Computed values

(2×1) Ge(100) with one iodine atom chemisorbed on each atom of the surface dimers, etch step (*Ge)2(*GeI)GeI + HCl(g) → (*Ge)2GeICl + *GeHI (HCl breaking the Ge-Ge dimer bond), 1.28 nm² slab model by transition-state theory on rev-vdW-DF2//r2SCAN+rVV10 (remark: r2SCAN+rVV10 missed its lab check on barriers) → log₁₀ of the barrier-crossing rate (s⁻¹ per free site) from the gas phase at 25 °C and 1 Torr -25.7, log₁₀ of the barrier-crossing rate (s⁻¹ per free site) from the gas phase at 250 °C and 1 Torr -13.6, log₁₀ of the barrier-crossing rate (s⁻¹ per free site) from the gas phase at 600 °C and 1 Torr -6.9, log10 of the rate constant in s⁻¹ for passage from the adsorbed state through the TS at 25 °C -20.1, log10 of the rate constant in s⁻¹ for passage from the adsorbed state through the TS at 250 °C -6.9
the reaction MoOCl4* → MoCl4* + O* on Mo(321) precovered with 16.2 B per nm², 1.11 nm² cell by harmonic transition-state theory on rev-vdW-DF2 (remark: this method missed its lab check on clean surfaces' barriers; it may split as it lands; the search may have missed a lower arrangement of the layer; the barrier may be far too high, as the top wasn't joined to the reactant; no saddle, as the path falls straight to the products; may be too fast, as any rise to the separated fragments isn't counted) → log10 of the forward rate constant in s⁻¹ at 200 °C 6.5, log10 of the forward rate constant in s⁻¹ at 300 °C 7.5, log10 of the forward rate constant in s⁻¹ at 400 °C 8.2